DFT results

ωB97M-V//r2SCAN+rVV10 gives the reaction HfCpCl3 → Hf(C5H5)Cl2* + Cl* (HfCpCl3 = trichloro(cyclopentadienyl)hafnium) on a-TiO2 with a surface OH coverage of 4.1 per nm² (in-plane cell area 1.46 nm²) (remark: r2SCAN+rVV10 missed its lab check on barriers; one patch of a glass that a learned potential made; the saddle may be that of another motion) an energy barrier with respect to the adsorbed state of 0.43 eV and an E_TS relative to the separated reactants of -1.51 eV.
HSE06-D3(BJ)//r2SCAN+rVV10 predicts that the reaction H* + H* → H2(g) (recombinative desorption) with one atom from each of two neighbouring top atoms that aren't dimerised (GeH-H and GeH-H) on H-covered Ge(001)-2×1 (2.56 nm² cell) (remark: r2SCAN+rVV10 missed its lab check on barriers; a lower path may exist) has an activation barrier of 2.12 eV and a reverse reaction barrier relative to the adsorbed product state of 2.12 eV.
rev-vdW-DF2//r2SCAN+rVV10 gives the etch step (*O)3Si(CH3) + HCl(g) → (*O)3SiCl + CH4(g) (HCl replacing CH3) on low-cristobalite SiO2(101) carrying 4.9 single silanol (≡Si–OH) sites per nm² (A_cell = 1.63 nm²) (remark: r2SCAN+rVV10 missed its lab check on barriers) a reaction barrier measured from the adsorbed initial state of 1.93 eV, a TS energy relative to isolated reactants of 1.57 eV and an activation energy of the reverse reaction starting from the adsorbed products of 2.49 eV.
RPBE//r2SCAN+rVV10 predicts that the etch step (*Si)SiF3 + HF(g) → *SiH + SiF4(g) (HF breaking the last Si-Si back bond; once the site has reacted with 2 HF) on Si0.5Ge0.5(100)-(2×1), with one H on each dimer atom (site with one Si initially bonded to three F (1.58, 1.59, 1.59 Å) and one Si (2.33 Å), cell area 1.22 nm²) (remark: r2SCAN+rVV10 missed its lab check on barriers; one random arrangement of the alloy) has a reaction barrier with respect to the adsorbed reactant of 1.63 eV, a transition state energy with respect to the separated reactants of 1.60 eV and an activation energy of the reverse reaction, measured from the adsorbed products of 3.25 eV.
optB88-vdW//r2SCAN+rVV10 predicts that the reaction EtOH → OEt* + H* (by O-H scission; EtOH = ethanol) on a-HfO2 with a surface OH coverage of 6.7 per nm² (in-plane cell area 1.19 nm²) (remark: r2SCAN+rVV10 missed its lab check on barriers; one patch of a glass that a learned potential made) has an energy barrier with respect to the adsorbed state of 0.60 eV and an E_TS relative to the separated reactants of -0.60 eV.
r2SCAN+rVV10 gives the reaction Ru(dmbd)(CO)3 → C9H9O3Ru* + H* (dissociative adsorption; dmbd = 2,3-dimethylbutadiene) on bare Ru(0001) (1.01 nm² cell) (remark: this method missed its lab check on barriers; a lower path may exist) an activation energy with respect to the adsorbed reactant of 1.31 eV and an E_TS relative to separated reactants of -2.68 eV.
RPBE//r2SCAN+rVV10 predicts that the etch step (*N)3SiF + HF(g) + H2O(g) → (*N)2SiF2 + *NH + H2O(g) (HF breaking the Si-N back bond, with H2O as the proton's relay) on amorphous Si3N4 with 4.3 NH2 and 4.3 NH per nm² (at a site where one Si atom starts bonded to F at 1.59, N at 1.73, N at 1.76, N at 1.78 Å, 1.16 nm² cell) (remark: r2SCAN+rVV10 missed its lab check on barriers; its edge-sharing tetrahedra may be unusually reactive; one patch of a glass that a learned potential made; one site of one small amorphous model; the surface is metastable, as it has a lower form) has a reaction barrier with respect to the adsorbed reactant of 1.32 eV and a transition state energy with respect to the separated reactants of 0.48 eV.
rev-vdW-DF2//r2SCAN+rVV10 gives the reaction O-H* + MoF6 → O-MoF5* + HF on amorphous MoO3 slab with a surface OH density of 4.1 per nm², modeling the native oxide on molybdenum (in-plane cell area 1.46 nm²) (remark: r2SCAN+rVV10 missed its lab check on barriers; a higher saddle may lie on the way; an unconfirmed saddle; one patch of a glass that a learned potential made) an energy barrier with respect to the adsorbed state of 1.05 eV and an E_TS relative to the separated reactants of 0.88 eV.
r2SCAN on r2SCAN+rVV10 geometries gives the reaction Al-O + H2O → Al-OH + H-O of one molecule with one Al-O bond in a-Al2O3 (at one 1.83 Å bond selected for low transition-state and product energies, attacked Al coordinated by 5 O, leaving O by 3 Al, Al–O–Al angles of 118° and 148° to the breaking bond) (remark: barely checked against measurements; a learned potential made the glass; other bonds change too; probably about 0.2 eV too low, to judge by coupled cluster on molecules; the search is unsure in glasses with a metal) a barrier to reaction from the molecule's energetically most favourable state beside the bond of 0.11 eV.
HSE06-D3(BJ)//r2SCAN+rVV10 with a ωB97M-V cluster correction predicts that the reaction H* + H* → H2(g) (recombinative desorption) at the two atoms of one dimer (Si-H and Si-H) on hydrogen-covered silicon (001)-2×1 surface with its in-plane lattice parameter changed by +3.0% (in-plane supercell area 2.51 nm²) (remark: r2SCAN+rVV10 missed its lab check on barriers) has an activation barrier of 2.84 eV and a reverse reaction barrier relative to the adsorbed product state of 0.62 eV.
rev-vdW-DF2//r2SCAN+rVV10 gives the etch step *Ga + *OH + HF(g) + H2O(g) → *Ga-F + H2O(g) + H2O(g) (HF turning OH into H2O, with H2O as the proton's relay) on GaN(10-10) with all top-layer Ga and N atoms singly terminated by OH and H, respectively (A_cell = 0.99 nm²) (remark: not checked against measurements) a reaction barrier measured from the adsorbed initial state of 0.28 eV, a TS energy relative to isolated reactants of -0.96 eV, an activation energy of the reverse reaction starting from the adsorbed products of 0.25 eV and an effective barrier (largest energy rise from an earlier to a later state along the pathway, including desorption) of 1.02 eV.
RPBE//r2SCAN+rVV10 gives the etch step (*C)3Si(OH) + HCl(g) → (*C)2SiCl(OH) + *CH (HCl breaking the Si-C back bond) on (0001) face of 4H-SiC with every outermost silicon atom terminated by a single OH (A_cell = 0.98 nm²) (remark: r2SCAN+rVV10 missed its lab check on barriers; on the hexagonally stacked one of this polytype's two terraces) a reaction barrier measured from the adsorbed initial state of 4.26 eV, a TS energy relative to isolated reactants of 4.28 eV and an energy barrier for the reverse reaction of 0.42 eV.